At the r²SCAN level, substitutional Zr on the Cu sublattice at the Σ5 (310)/[001] STGB in θ-CuAl2 (lowest-energy site, one solute atom per 0.91 nm²) (remark: a lower, rearranged form isn't counted) shows a smallest Zr-Al spacing around the Zr solute of 2.74 Å, a smallest Zr-Cu spacing around the Zr solute of 2.78 Å, a Bader charge on the Zr solute atom of 1.07 e and a Zr solute Voronoi volume of 18.5 Å³.